First-principles data

Within SCAN+rVV10, Ba2IrZnO6 [Fm-3m] (+1% biaxial strain in the (001) plane) (remark: not the ground state) is found to have a density of states within about 0.2 eV of the Fermi level of 0.940 states/eV per atom and a largest spin moment on one atom of 0.001 μB.
Within PET-MAD-S 1.6 (machine-learned potential), O3SnTi [P21/m, No. 11] is found to have a volume of 15 Å³/atom.
Within r²SCAN, AuBr2Cl2K2 [Cmmm, No. 65] (under biaxial strain of -1% in the (001) plane) is found to have a longest distance from K to its first shell of neighbours of 3.395 Å and a strain normal to the (001) plane of 0.582 %.
Within TM, EuLaPo2 [P4/mmm, No. 123] (+2.25% [001]/[100] shear strain) is found to have a net magnetic moment of 1.8 μB/atom.